With GGA-PBEsol, we obtain for Hf$_{3}$Pt$_{2}$NiGe$_{3}$ (P3m1, #156) an atomic volume of 18.1 Å^3/atom.
Calculations on COSe (R3m) (+4.5% biaxial strain in the (10-10) plane, other dimensions held) with rVV10 yield an electron effective mass of 1.37 mₑ.
Calculations on CrSCl (P3m1, #156) with DFT-LDA yield a magnetic moment per atom of 1.00 μB/atom.
Calculations on Mn3Co4Sn (P4/mmm) with SOGGA yield a N(E) within ~0.2 eV of E$_{F}$ of 0.658 states/eV per atom, a spin polarisation near the Fermi level of 96.07 % and a maximum local spin moment of 2.952 Bohr magnetons.
With mTASK, we obtain for Sr2HfO4 (I4/mmm) (at 15 GPa) a computed minimum vertical band gap of 5.332 eV.
With GGA-PBEsol, we obtain for MgNb2O5 (Cmcm) a heat of formation of -2.61 eV atom⁻¹.
Calculations on Mg$_{2}$ScBiO$_{6}$ (R3, #146) with WC yield a computed minimum vertical band gap of 2.099 eV.
Calculations on W7Co6 (R-3m) (+2.4% biaxial strain in the (10-10) plane, other dimensions held) with HSE yield a N(E) within ~0.4 eV of E$_{F}$ of 0.524 states/eV per atom.
Calculations on SbMnSe5 (P21/m) with HSE yield a N(E) within ~0.4 eV of E$_{F}$ of 0.299 states/eV per atom, a spin polarisation near the Fermi level of 20.06 % and a maximum local spin moment of 3.922 Bohr magnetons.
Calculations on BaPt3Cu2 (P6/mmm) with GGA-PBEsol yield a N(E) within ~0.2 eV of E$_{F}$ of 0.532 states/eV per atom.
With SG4, we obtain for LiAgAlInS$_{4}$ (I-4, #82) (+1.5% shear strain between [001] and [100]) (remark: doubtful) a directionally averaged hole effective mass (harmonic mean) of 1.531 mₑ.
With r²SCAN, we obtain for Ga$_{3}$Al$_{3}$As$_{2}$Sb$_{4}$ (P3m1, #156) (-1.6% biaxial strain in the (10-10) plane) an atomic volume of 26.6 Å^3/atom.